Simulation summary

Ga vacancy near the interface of Al2O3 on GaN(0001), 6.1 Å into the GaN from interface 1, the Ga face, (0001), of GaN against Al2O3, at a site bonded to 4 N
functional: r2SCAN
remark: one site in one model; not converged with the cell's size; the same calculation in HSE06 missed its lab check
effective correlation energy U (charge -2): 0.31 eV

amorphous indium gallium zinc oxide (In:Ga:Zn = 4:2:3 in atomic ratio) with interstitial oxygen, at a site where it rests at charge 0 as a peroxide ion, with O bonded to In at 2.11 Å, In at 2.29 Å, and O bonded to In at 2.17 Å, In at 2.21 Å
functional: r2SCAN
remark: a learned potential made the glass; not checked against measurements, and a related check on crystals missed; a single hole may be bound too weakly; one site in one model
effective correlation energy U: -0.16 eV

molecular O2 interstitial defect in amorphous InGaO (In/Ga = 1/2), at a site beside a void where it rests at charge 0 as a triplet O2 molecule, with O bonded to Ga at 2.26 Å, and O bonded to no metal
functional: HISS
remark: a learned potential made the glass; not checked against measurements, and a related check on crystals missed; one site in one model
effective correlation energy U: 0.86 eV

O vacancy near the nitrided SiO2/4H-SiC interface (polar faces), 3.9 Å into the amorphous SiO2 from interface 1, the Si face, (0001), of 4H-SiC against nitrided SiO2, at a site bonded to 2 Si
functional: HSE06
remark: one site in one model; this method missed its lab check
effective correlation energy U (charge 0): 3.46 eV

H interstitial near the m-HfO2(001)/a-SiO2 interface, 3.4 Å into the amorphous SiO2 from interface 2, bonded to 1 O at charge +1, bonded to 1 Si at charge -1
functional: HSE06
remark: one site in one model; its depth differs with its charge; this method missed its lab check
effective correlation energy U (charge 0): -2.98 eV

an O vacancy near the interface of HfO2/SiO2 on Si(110), 2.5 Å into the amorphous SiO2 from interface 1, the upper (110) face of Si against SiO2, at a site bonded to 2 Si
functional: HISS
remark: one site in one model; not converged with the cell's size; the same calculation in HSE06 missed its lab check
effective correlation energy U (charge +1): -3.42 eV

N_O in low-density a-InGaZnO4 (5.53 g/cm³), at an O site originally bonded to Ga at 1.90 Å, Zn at 2.02 Å, In at 2.11 Å, Zn at 2.12 Å
functional: HISS
remark: a learned potential made the glass; not checked against measurements, and a related check on crystals missed; a single hole may be bound too weakly; one site in one model
effective correlation energy U: -0.51 eV

N dangling bond (backed by two Si) near the interface of SiO2 on Si3N4 (model 2), 1.2 Å into the amorphous Si3N4 from interface 2
functional: HISS
remark: one site in one model; the same calculation in HSE06 missed its lab check
effective correlation energy U (charge 0): 1.65 eV

N_O defect in a-In-Ga-Zn-O with a cation ratio of In:Ga:Zn = 1:3:2, at an O site originally bonded to Ga at 1.89 Å, Zn at 1.99 Å, Zn at 1.99 Å, Zn at 2.00 Å
functional: r2SCAN
remark: a learned potential made the glass; not checked against measurements, and a related check on crystals missed; a single hole may be bound too weakly; one site in one model
effective correlation energy U: -0.13 eV

O_i in a-Ga-Zn-O (Ga:Zn = 1:1), at a site where it rests at charge 0 as a peroxide ion, with O bonded to Ga at 1.91 Å, Zn at 2.00 Å, and O bonded to Ga at 1.89 Å, Zn at 2.32 Å
functional: HSE06 (relaxed in HSE06)
remark: a learned potential made the glass; not checked against measurements, and a related check on crystals missed; one site in one model; a lower form of another sort isn't counted
effective correlation energy U: -1.13 eV

O_i in a-In-Ga-O (In:Ga = 1:1), at a site where it rests at charge 0 as a peroxide ion, with O bonded to Ga at 1.89 Å, In at 2.21 Å, and O bonded to In at 2.15 Å, Ga at 2.27 Å, In at 2.37 Å
functional: r2SCAN
remark: a learned potential made the glass; not checked against measurements, and a related check on crystals missed; a single hole may be bound too weakly; one site in one model
effective correlation energy U: -0.03 eV

amorphous indium gallium zinc oxide (In:Ga:Zn = 3:2:1 in atomic ratio) with interstitial oxygen, at a site where it rests at charge 0 as a peroxide ion, with O bonded to In at 2.10 Å, In at 2.12 Å, and O bonded to Zn at 2.18 Å, In at 2.21 Å
functional: HSE06 (relaxed in HSE06)
remark: a learned potential made the glass; not checked against measurements, and a related check on crystals missed; one site in one model; a lower form of another sort isn't counted
effective correlation energy U: -0.87 eV

Si dangling bond back-bonded to three Si atoms near the nitrided SiO2/Si(001) interface, 1.4 Å into the Si from interface 1
functional: r2SCAN
remark: one site in one model; the same calculation in HSE06 failed its lab check
effective correlation energy U (charge 0): 0.89 eV

N_O defect in a-In-Ga-Zn-O with a cation ratio of In:Ga:Zn = 2:3:1, at an O site originally bonded to Ga at 1.85 Å, Ga at 2.02 Å, In at 2.09 Å
functional: HISS
remark: a learned potential made the glass; not checked against measurements, and a related check on crystals missed; a single hole may be bound too weakly; one site in one model; includes a lasting rearrangement of the glass
effective correlation energy U: -0.24 eV

oxygen vacancy (V_O) close to the interface between amorphous HfO2 and amorphous InGaZnO4, 5.2 Å into the amorphous InGaZnO4 from interface 2, at a site bonded to 1 Ga + 2 In
functional: HSE06
remark: one site in one model; includes a wider rearrangement of the stack; not converged with the cell's size; a lower structure may be missing; this method missed its lab check
effective correlation energy U (charge +1): -1.68 eV

molecular O2 interstitial defect in amorphous InZnO (In/Zn = 1/2), at a site beside a void where it rests at charge 0 as a triplet O2 molecule, with O bonded to In at 2.38 Å, and O bonded to In at 2.57 Å
functional: HSE06 (relaxed in HSE06)
remark: a learned potential made the glass; not checked against measurements, and a related check on crystals missed; one site in one model
effective correlation energy U: 0.96 eV

interstitial O in amorphous In-Ga-Zn oxide (In:Ga:Zn = 4:1:1), at a site where it rests at charge 0 as a peroxide ion, with O bonded to In at 2.32 Å, In at 2.35 Å, Zn at 2.49 Å, and O bonded to In at 2.24 Å, In at 2.27 Å, In at 2.62 Å
functional: HSE06
remark: a learned potential made the glass; not checked against measurements, and a related check on crystals missed; a single hole may be bound too weakly; one site in one model; includes a lasting rearrangement of the glass
effective correlation energy U: -0.91 eV

an interstitial O2 molecule in amorphous In-Ga-Zn oxide (In:Ga:Zn = 1:3:6), at a site beside a void where it rests at charge 0 as a triplet O2 molecule, with O bonded to no metal, and O bonded to no metal
functional: HSE06 (relaxed in HSE06)
remark: a learned potential made the glass; not checked against measurements, and a related check on crystals missed; one site in one model
effective correlation energy U: -0.01 eV

O vacancy in the near-interface region of SiO2 on polar-face GaN, 3.6 Å into the amorphous SiO2 from interface 1, the Ga face, (0001), of GaN against SiO2, at a site bonded to 2 Si
functional: TASK
remark: one site in one model; a nearby site is lower; a lower state of another sort isn't counted; not converged with the cell's size; the same calculation in HSE06 missed its lab check
effective correlation energy U (charge +1): -0.80 eV

O_i in a-In-Ga-O (In:Ga = 2:1), at a site where it rests at charge 0 as a peroxide ion, with O bonded to In at 2.15 Å, In at 2.15 Å, and O bonded to Ga at 1.93 Å, In at 2.30 Å
functional: HISS
remark: a learned potential made the glass; not checked against measurements, and a related check on crystals missed; a single hole may be bound too weakly; one site in one model
effective correlation energy U: -1.33 eV

V_O near the SiO2/Si0.75Ge0.25(001) interface, Si0.75Ge0.25 strained to Si, 4.5 Å into the amorphous SiO2 from interface 2, at a site bonded to 2 Si
functional: r2SCAN
remark: one site in one model; not converged with the cell's size; the same calculation in HSE06 missed its lab check
effective correlation energy U (charge +1): -1.85 eV

V_N defect in the interface region of Si2N2O on Si(001), 1.7 Å into the amorphous Si2N2O from interface 2, at a site bonded to 3 Si
functional: HISS
remark: one site in one model; a nearby site is lower; a lower state of another sort isn't counted; the same calculation in HSE06 missed its lab check
effective correlation energy U (charge 0): 0.51 eV

an N vacancy near the interface of Si3N4 on Si(111), 4.2 Å into the amorphous Si3N4 from interface 2, at a site bonded to 3 Si
functional: HISS
remark: one site in one model; includes a wider rearrangement of the stack; not converged with the cell's size; the same calculation in HSE06 missed its lab check
effective correlation energy U (charge 0): 1.13 eV

extra O atom at an interstitial site near the amorphous Al2O3/amorphous InGaZnO4 interface, 0.5 Å into the amorphous InGaZnO4 from interface 1, bonded to 1 O at charge +2, bonded to 2 Ga + 1 Zn at charge -2
functional: TASK
remark: one site in one model; the same calculation in HSE06 missed its lab check
effective correlation energy U (charge +1): 0.12 eV